According to GGA-PBEsol, Br1 Cs1 F1 (I4/mmm, tetragonal) has a theoretical min. direct gap of 2.624 eV.